compound, symmetry, functional, cobalt 3d density of states at the Fermi energy per eV per cobalt atom, platinum 5d density of states at the Fermi energy per eV per platinum atom, selenium 4p density of states at the Fermi energy per eV per selenium atom
Co3PtSe8, C2/m, r2SCAN+rVV10, 0.61, 0.14, 0.50